Task: estimate the r²SCAN result for nickel monoaluminide (NiAl) in Pm-3m (in uniaxial strain normal to (110), lateral lattice held) (remark: past the first instability in r2SCAN).
Answer: relative change in volume ΔV/V0 under 12% tensile strain 12.0 %, relative change in volume ΔV/V0 under 15% tensile strain 15.0 %, relative change in volume ΔV/V0 under 18% tensile strain 18.0 %, relative change in volume ΔV/V0 under 21% tensile strain 21.0 %, relative change in volume ΔV/V0 under 24% tensile strain 24.0 % and relative change in volume ΔV/V0 under 27% tensile strain 27.0 %

Q: What does r²SCAN give for titanium aluminide (TiAl) in P4/mmm (L10 structure, under a constant hydrostatic tension of 2 GPa, in tension along [001], other stresses relaxed, stress and strain counted from the hydrostatic state) (remark: past the first instability in r2SCAN)?
A: The relative change in volume ΔV/V0 under 5% tensile strain is 2.1 %, the relative change in volume ΔV/V0 under 7.5% tensile strain is 3.1 %, the relative change in volume ΔV/V0 under 10% tensile strain is 4.2 %, the relative change in volume ΔV/V0 under 12.5% tensile strain is 5.3 %, the relative change in volume ΔV/V0 under 15% tensile strain is 6.7 % and the relative change in volume ΔV/V0 under 17.5% tensile strain is 8.4 %.

Task: estimate the r²SCAN result for copper(I) iodide (CuI) in F-43m (in shear on (111) along [-1-12], other stresses relaxed).
Answer: volume strain εV under 21% applied shear strain -0.5 %, volume strain εV under 24.5% applied shear strain -0.5 %, volume strain εV under 28% applied shear strain -0.3 %, volume strain εV under 29.8% applied shear strain 0.0 % and volume strain εV under 31.5% applied shear strain 0.7 %

Q: What does r²SCAN give for Pd2Si in P-62m (Fe2P-type structure, in tension along [10-10], other stresses relaxed)?
A: The relative change in volume ΔV/V0 under 1% tensile strain is 0.1 % and the relative change in volume ΔV/V0 under 2.5% tensile strain is 0.4 %.

Task: estimate the r²SCAN result for CoAl in Pm-3m (in tension along [100], other stresses relaxed) (remark: run without spin, though a magnetic state lies lower at the highest stress; past the first instability in r2SCAN).
Answer: relative change in volume ΔV/V0 under 27.5% tensile strain 8.8 %, relative change in volume ΔV/V0 under 30% tensile strain 9.7 %, relative change in volume ΔV/V0 under 32.5% tensile strain 10.7 %, relative change in volume ΔV/V0 under 35% tensile strain 11.9 %, relative change in volume ΔV/V0 under 37.5% tensile strain 13.1 % and relative change in volume ΔV/V0 under 40% tensile strain 14.4 %

Task: estimate the r²SCAN result for cadmium selenide (CdSe) in P6_3mc (wurtzite structure, in shear on (0001) along [2-1-10], other stresses relaxed).
Answer: volume strain εV under 1.4% applied shear strain 0.0 %, volume strain εV under 3.5% applied shear strain -0.1 %, volume strain εV under 7% applied shear strain -0.2 %, volume strain εV under 10.5% applied shear strain -0.5 %, volume strain εV under 14% applied shear strain -0.9 % and volume strain εV under 17.5% applied shear strain -1.5 %